{"formula": "Ni2RhTe6", "sg": "P-31m", "xc": "GGA-PBEsol", "mean atomic volume [A^3/atom]": 22.4}